V5La2Sb3 (space group P-3m1)
functional: r2SCAN+rVV10
total magnetic moment per atom: 0.0 μB per atom